Calculated properties

At the PBEsol ΔSCF on r2SCAN+rVV10 geometries level, a surface Hf atom (bonded to 6 O, and to O of the adsorbate; 1.8 Å below the adsorbate-free surface's top heavy atom) beside intact adsorbed HCOOH on OH-terminated m-HfO2(-111) (terminal OH: 2.3 nm⁻², bridging OH: 2.3 nm⁻²) (adsorbate coverage of 0.76 per nm²) (remark: its lab check passed, but had no case like this; its calibration, in a metal, may not carry over; at best metastable, as a reacted form is lower; less sure for a transition metal in a compound) shows a core-level Hf 4f7/2 binding energy (from the vacuum level of the adsorbate-free surface, calibrated to one measured line) of 21.19 eV.